Simulation summary

- La/BP (001): DFT-r2SCAN γ$_{int}$ -1.56 J/m^2
- Im-3m Nb(110) on Pnma SrZrO3(010), fit 2: r²SCAN+rVV10 (remark: this method failed a lab check: work of separation) work of interfacial separation 1.73 J/m^2
- interface of In$_{0.6875}$Ga$_{0.3125}$As$_{0.625}$P$_{0.375}$ with InAlAs (In content 6.25%), strained to InP (001): HSE06+SOC E$_{c}$(In$_{0.0625}$Al$_{0.9375}$As) - E$_{c}$(In$_{0.6875}$Ga$_{0.3125}$As$_{0.625}$P$_{0.375}$) 0.618 eV, E$_{v}$(In$_{0.6875}$Ga$_{0.3125}$As$_{0.625}$P$_{0.375}$) - E$_{v}$(In$_{0.0625}$Al$_{0.9375}$As) 0.205 eV, computed band gap E$_{g}$ of In$_{0.6875}$Ga$_{0.3125}$As$_{0.625}$P$_{0.375}$ 0.836 eV, computed band gap E$_{g}$ of In$_{0.0625}$Al$_{0.9375}$As 1.66 eV
- fcc Al (111) grown on hexagonal Hf$_{2}$S (0001): r²SCAN+rVV10 work of interfacial separation 3.36 J/m^2, d$_{min}$ (film–substrate) 2.74 Å, contact potential difference -0.378 eV
- AlAs/AlAs0.625Sb0.375 on AlAs(001): HSE06+SOC E$_{c}$(AlAs$_{0.625}$Sb$_{0.375}$) - E$_{c}$(AlAs) -0.0173 eV, E$_{v}$(AlAs) - E$_{v}$(AlAs$_{0.625}$Sb$_{0.375}$) -0.751 eV, computed band gap E$_{g}$ of AlAs 1.99 eV, computed band gap E$_{g}$ of AlAs$_{0.625}$Sb$_{0.375}$ 1.22 eV
- C2/c SrGa4O7(100) on I4122 CdAs2(110): r²SCAN+rVV10 work of interfacial separation 1.28 J/m^2, d$_{min}$ (film–substrate) 2.15 Å, interfacial dipole energy 1.50 eV
- antifluorite Na$_{2}$O (111) on a rhombohedral Sb$_{2}$Te$_{3}$ (0001) substrate: r²SCAN+rVV10 with HSE06 band edges E$_{v}$(Na$_{2}$O) - E$_{v}$(Sb$_{2}$Te$_{3}$) -0.262 eV, E$_{c}$(Na$_{2}$O) - E$_{c}$(Sb$_{2}$Te$_{3}$) 3.12 eV
- cubic RbCl (100) grown on cubic BaSnO$_{3}$ (100): r²SCAN+rVV10 work of interfacial separation 0.417 J/m^2, d$_{min}$ (film–substrate) 2.69 Å, interfacial dipole energy -1.05 eV
- hexagonal NbSi$_{2}$ (0001) deposited on trigonal MgO$_{2}$H$_{2}$ (0001): r²SCAN+rVV10 with HSE06 band edges (remark: this method failed a lab check: a barrier's change between two metals on one substrate) barrier height Φ$_{Bn}$ 2.55 eV, barrier height Φ$_{Bp}$ 3.99 eV
- fcc Ni (100) grown on tetragonal Zr$_{3}$GeO$_{8}$ (001): r²SCAN+rVV10 d$_{min}$ (film–substrate) 1.96 Å, interfacial dipole energy 0.633 eV
- fcc Cu (111) deposited on orthorhombic YBO$_{3}$ (100): r²SCAN+rVV10 with HSE06 band edges (remark: this method failed a lab check: a barrier's change between two metals on one substrate) barrier height Φ$_{Bn}$ 3.22 eV, barrier height Φ$_{Bp}$ 3.90 eV
- cubic LaTe (100) deposited on cubic GaAs (100): r²SCAN+rVV10 with HSE06 band edges (remark: this method failed a lab check: a barrier's change between two metals on one substrate) barrier height Φ$_{Bn}$ 0.597 eV, barrier height Φ$_{Bp}$ 0.709 eV